With r2SCAN meta-GGA, we obtain for Mg2Sc2Te5 in P63/mmc a volume of 29 Å³ per atom.
With r2SCAN meta-GGA, we obtain for Al3GeP2 in I-4m2, #119 an energy of formation of -0.4 eV per atom.
Calculations on PbSb2(PO4)2(P2O7)2 in R-3 with r2SCAN+rVV10 yield an energy of formation of -2.0 eV per atom.
With r2SCAN+U, we obtain for CuMg4O5 in P-1, #2 a density of 4.28 g/cm³ and an energy above competing phases of 33 meV/atom.
Calculations on Cs2CuPdI5 in P4/mmm, #123 with r2SCAN meta-GGA yield a volume of 40 Å³ per atom.
With r2SCAN meta-GGA, we obtain for RbCa2La2BiFe2TiO12 in P-1, #2 a share of the equilibrium shape on its main form of face of 82 %, a flatness of the equilibrium shape of 8.41 and an elongation of the equilibrium shape of 1.14.
With r2SCAN meta-GGA, we obtain for ZrZn3Al4 in P4/mmm, #123 a volume of 16 Å³ per atom.
With r2SCAN meta-GGA, we obtain for Er3PdCu in R3, #146 (remark: 4f moments left out) a net moment of 0.0 μB per atom.
Calculations on BaCu2O(AsO4) in P212121 with r2SCAN meta-GGA yield a shear modulus of 23 GPa and a Young's modulus of 61 GPa.
Calculations on LiGdSi2N4 in I-4, #82 with r2SCAN+U ΔSCF, scaled to measurement yield an estimated energy of Ce³⁺'s lowest 4f-5d absorption of 2.81 eV.
Calculations on CaBiO(CO3)F in Pca21, #29 with r2SCAN+U, scaled to measurement yield an energy of Mn²⁺'s emission from r2SCAN+U of 2.23 eV.
With r2SCAN+rVV10, we obtain for zinc metaborate in Pc, #7 (remark: no self-trapped carrier was found) an electron self-trapping energy of 0.00 eV.
With DFT (PBEsol), we obtain for KNa2SbO4 in P2/c, #13 a net moment of 0.0 μB per atom.
Calculations on a (0 0 1)-oriented surface of RaIrGa4 in Pmma, #51 with DFT (PBEsol) yield a work function of 2.3 eV.
With r2SCAN+rVV10, we obtain for Sc8Cu7 in Pm-3m, #221 (no spin) an energy of formation of -0.2 eV per atom.
With r2SCAN meta-GGA, we obtain for HgCdBe3Se5 in Cc, #9 an electronic permittivity by r2SCAN of 6.68.